{"formula": "Mg3Mn4O7", "sg": "Immm", "case": "-3.6% biaxial strain in the (100) plane, other dimensions held", "xc": "revTPSS", "density of states within about 0.4 eV of the Fermi energy [states/eV per atom]": 0.237, "spin polarization around the Fermi energy [%]": 16.46, "largest single-site spin moment (m_max) [μ_B]": 4.230, "average in-plane stress (σxx + σyy)/2 (tensile > 0) [GPa]": -13.72}
{"formula": "MgAl2", "sg": "#164", "case": "cell parameters taken from CdAl2", "xc": "DFT-PBEsol", "remark": "without LO-TO splitting", "highest Γ-point phonon frequency [cm⁻¹]": 255}
{"formula": "ordered Zr0.25Hf0.75Si", "sg": "#25", "case": "at p = 6 GPa", "xc": "MACE-MPA-0 (machine-learned potential)", "cell volume per atom [A^3/atom]": 17.0}
{"formula": "In5PAs4", "sg": "R3m", "xc": "HSEsol", "theoretical band gap Eg [eV]": 0.41}
{"formula": "AlBNP", "sg": "#187", "case": "-3% axial strain in the [11-20] direction", "xc": "PET-MAD-S 1.6+D3(BJ) (machine-learned potential)", "strain energy [meV atom⁻¹]": 16.86, "applied uniaxial stress (σ > 0 for tension) [GPa]": -12.66}
{"formula": "ordered GaTe0.125Se0.875", "sg": "#156", "xc": "PET-OMat-S+D3(BJ) (machine-learned potential)", "G_VRH [GPa]": 17.79, "Young's modulus E in the Hill approximation [GPa]": 44.70, "elastic stiffness coefficient c11 [GPa]": 86.14, "elastic stiffness coefficient c12 [GPa]": 24.48, "elastic stiffness coefficient c13 [GPa]": 10.51, "elastic stiffness coefficient c33 [GPa]": 38.12}
{"formula": "Mn2Fe3", "sg": "#69", "xc": "DFT-PBEsol", "magnetization M [μ_B/atom]": 1.55}
{"formula": "ordered Mg0.5Cd0.5Se", "sg": "#166", "xc": "vdW-DF-cx", "elastic stiffness coefficient c33 [GPa]": 112.2, "elastic stiffness coefficient c44 [GPa]": 41.17}